First-principles data

Q: What does PBEsol give for the tetragonal RbMnSe2 (1 0 0) surface in I-4m2, #119 (7.9 Å thick film)?
A: The magnetic moment is 1.00 μB per atom.

Q: What does r²SCAN+SOC give for a neutral missing Zr atom (v_Zr) (next to 6 Bi, 1 Hf and 3 Zr) in orthorhombic HfZr3Bi4 in Pmmn, #59 (32-atom cell, μ_i = μ_i(pure element)) (remark: doubtful: it includes the strain energy of another functional's geometry)?
A: The formation energy is 2.08 eV.

Task: estimate the SevenNet-0 (machine-learned potential) result for substitutional As on the P site (As_P) (7-fold site) in hexagonal Na6WP4 in P63mc, #186 (1-in-16 replacement).
Answer: substitution energy 0.05 eV

Task: estimate the r2SCAN result for a neutral H interstitial defect (H_i) in tetragonal CaTaPd6 in P4/mmm, #123 (supercell of 32 atoms) (remark: doubtful).
Answer: density of states within about 0.4 eV of the Fermi level 0.189 states/eV per atom